Computed values

SnGeTe2 (P4/mmm), (110) surface, 12.2 Å film by HSE06 -> ionization potential 4.33 eV